Calculated properties

compound; space group; measured; functional; result
C49 ZrSi2; -; density 4.9 g/cm³ (C49, x-ray); r2SCAN meta-GGA; "mass density 4.87 g/cm³; ΔE vs. competing phases -4 meV per atom; E_coh 5.67 eV/atom; DOS(E_F) 0.21 per eV per atom"
SbTe; R-3m; -; rev-vdW-DF2; "mass density 6.12 g/cm³; ΔE vs. competing phases 16 meV per atom; DOS(E_F) 0.02 per eV per atom"
HfSe2; R-3m; HfSe2 (P-3m1): density 7.46 g/cm³; rev-vdW-DF2; "mass density 7.26 g/cm³; ΔE vs. competing phases 11 meV per atom"
ZrPtSn; F-43m; -; r2SCAN meta-GGA; "mass density 10.37 g/cm³; ΔE vs. competing phases -267 meV per atom; E_coh 6.03 eV/atom"
Hf2BTe; P63/mmc; -; r2SCAN meta-GGA; "mass density 11.00 g/cm³; E_coh 6.16 eV/atom; DOS(E_F) 0.473 per eV per atom"
Chevrel-phase Mo3Se4; -; density 6.81 g/cm³ (rhombohedral Chevrel phase); r2SCAN+rVV10; "mass density 6.70 g/cm³; E_coh 4.71 eV/atom; DOS(E_F) 0.648 per eV per atom"
GeNbSe; P4/nmm; -; r2SCAN meta-GGA; "mass density 6.80 g/cm³; ΔE vs. competing phases 122 meV per atom; E_coh 4.85 eV/atom; DOS(E_F) 0.42 per eV per atom"
CoNi4Be8; I4/mmm; -; r2SCAN meta-GGA; "mass density 5.50 g/cm³; ΔE vs. competing phases 34 meV per atom; E_coh 4.47 eV/atom; DOS(E_F) 0.29 per eV per atom"
SrNiIn4; Cmcm; -; r2SCAN meta-GGA; "mass density 7.13 g/cm³; ΔE vs. competing phases 16 meV per atom; E_coh 3.07 eV/atom; DOS(E_F) 0.37 per eV per atom"
CuTcO4; I-4; -; r2SCAN+U; "mass density 3.08 g/cm³; ΔE vs. competing phases 34 meV per atom"
ordered Cu10Ge1.5Si1.5; R3m; -; r2SCAN meta-GGA; "mass density 8.29 g/cm³; ΔE vs. competing phases 67 meV per atom; E_coh 3.96 eV/atom; DOS(E_F) 0.19 per eV per atom"
TaW2Re; Fm-3m; -; HSE06 hybrid DFT; "mass density 19.19 g/cm³; ΔE vs. competing phases 188 meV per atom"